Computed values

LaCrH₆ (space group R-3m) was studied in WC (remark: not the ground state), where its magnetic moment equals 0.38 μB/atom.

VFe₃ (space group Pm-3m) was studied in MS-B86bl (remark: doubtful), where its magnetic moment equals 0.71 μB/atom.

Within DFT-r2SCAN, BaGd2Se3 (space group C2/m) (-0.8% biaxial strain in the (100) plane) is found to have a magnetic moment of 0.00 μB/atom.

Mn2NiAl3 (space group P4/mmm) was studied in DFT-PBEsol, where its magnetic moment equals 0.70 μB/atom.

Within WC, RuFe₂ZnC (space group P4/mmm) (under uniaxial strain of +1.2% in the [001] direction) is found to have a magnetic moment of 0.78 μB/atom.

BaCa₂CuSi₂O₈ (space group P-3m1) was studied in LDA+U, where its magnetic moment equals 0.07 μB/atom.

Within DFT-HSE06, Hf₂MnCo₃ (space group R-3m) ((0001)-plane biaxial strain: -1.5%, cell clamped out of plane) is found to have a magnetic moment of 0.95 μB/atom.

Within DFT-PBEsol, MoMnAs (space group P4/nmm) is found to have a magnetic moment of 0.00 μB/atom.